formula & symmetry & system & theory & result \\
\hline
SnTaSe₄ & C2/m & - & r2SCAN meta-GGA & mean density of states in a window of roughly ±0.2 eV centred on E_F 0.384 states/eV per atom \\
LaY4Se5 & R-3m & (11-20) surface, 4.0 Å film & r2SCAN meta-GGA & surface energy γ 0.92 J/m² \\